Simulation summary

Ca1 Mn1 O3 (R-3, no. 148) was studied in r2SCAN+U, where its mean atomic spin moment of manganese including its induced spin density equals 3 Bohr magnetons. Within r2SCAN+U, F4 Mn1 Tl2 (I4/mmm, no. 139) is found to have a mean atomic spin moment of manganese including its induced spin density of 5 Bohr magnetons. Hf2FeNi (P4/mmm) was studied in r²SCAN, where its mean atomic spin moment of iron including its induced spin density equals 1.04 Bohr magnetons. Within r²SCAN, Ba2 O6 Pr1 Ru1 (Fm-3m, no. 225) is found to have a mean atomic spin moment of ruthenium including its induced spin density of 2.9 Bohr magnetons. Within r²SCAN, Mn3Pt (P63/mmc) is found to have a mean atomic spin moment of manganese including its induced spin density of 3.95 Bohr magnetons. Al1 Ba2 Ca1 Ge2 (Ibam, no. 72) was studied in r²SCAN, where its mean atomic spin moment of barium including its induced spin density equals 0.42 Bohr magnetons. Ge1 O6 Ru1 Tl1 (P312, no. 149) was studied in r²SCAN, where its mean atomic spin moment of ruthenium including its induced spin density equals 2.82 Bohr magnetons. GdPdBi (F-43m) was studied in r2SCAN+rVV10, where its mean atomic spin moment of gadolinium including its induced spin density equals 7 Bohr magnetons. Au1 O6 Sr4 (R-3c, no. 167) was studied in r²SCAN, where its mean atomic spin moment of gold including its induced spin density equals 0.99 Bohr magnetons. Within r2SCAN+U, Mg2 O6 V1 W1 (P1, no. 1) is found to have a mean atomic spin moment of vanadium including its induced spin density of 2 Bohr magnetons and a mean atomic spin moment of tungsten including its induced spin density of 1 Bohr magnetons. Ni2 S2 Tl1 (I4/mmm, no. 139) was studied in r²SCAN, where its mean atomic spin moment of nickel including its induced spin density equals 1.28 Bohr magnetons. Mg1 Mo1 O6 Sc2 (P1, no. 1) was studied in r2SCAN+U, where its mean atomic spin moment of molybdenum including its induced spin density equals 2 Bohr magnetons. KGd(SO4)2 (P-1) was studied in r²SCAN, where its mean atomic spin moment of gadolinium including its induced spin density equals 7 Bohr magnetons. Within r2SCAN+U, Cl4 Co1 N1 O3 Rb3 (Pnma, no. 62) is found to have a mean atomic spin moment of cobalt including its induced spin density of 3 Bohr magnetons. TiZn5 (Immm) was studied in r²SCAN (remark: With all its spins parallel, the crystal lies 0.42 meV per spin above this order in r2SCAN, which is far more than in the model. So its spins don't follow the model, and none of these values can be relied on), where its mean atomic spin moment of titanium including its induced spin density equals 1.32 Bohr magnetons. Within r2SCAN+U+rVV10, FeAuI4 (I-4) is found to have a mean atomic spin moment of iron including its induced spin density of 5 Bohr magnetons. Br4 Cu1 K1 Rb1 (P2_1/m, no. 11) was studied in r2SCAN+U+rVV10, where its mean atomic spin moment of copper including its induced spin density equals 1 Bohr magnetons. NiCN2 (P63/mmc) was studied in r²SCAN, where its mean atomic spin moment of nickel including its induced spin density equals 1.79 Bohr magnetons. Ag1 Mn1 Zr6 (I4/mmm, no. 139) was studied in r²SCAN, where its mean atomic spin moment of manganese including its induced spin density equals 2.48 Bohr magnetons. Ba1 F6 Ga1 (R-3m, no. 166) was studied in r²SCAN, where its mean atomic spin moment of fluorine including its induced spin density equals 0.17 Bohr magnetons. Within r2SCAN+U, hexagonal ErMnO3 (P6_3cm, no. 185) is found to have a mean atomic spin moment of manganese including its induced spin density of 4 Bohr magnetons. AcCuIO6 (C2) was studied in r²SCAN, where its mean atomic spin moment of copper including its induced spin density equals 1 Bohr magnetons. Within r²SCAN, Fe2 Si1 W1 (P4/mmm, no. 123) (remark: With all its spins parallel, the crystal lies 108 meV per spin above this order in r2SCAN, which is far less than in the model. So its spins don't follow the model, and none of these values can be relied on) is found to have a mean atomic spin moment of iron including its induced spin density of 1.89 Bohr magnetons. Within r2SCAN+U, Cs2 F6 Mn1 (Fm-3m, no. 225) is found to have a mean atomic spin moment of manganese including its induced spin density of 3 Bohr magnetons.